Calculated properties

## Mg3Ga4Al2 (C2/m)
r²SCAN results
elastic modulus c44: 14.7 GPa
elastic modulus c55: 27.0 GPa
elastic modulus c66: 23.2 GPa
elastic modulus c15: -8.0 GPa
elastic modulus c25: -9.7 GPa
elastic modulus c35: -2.0 GPa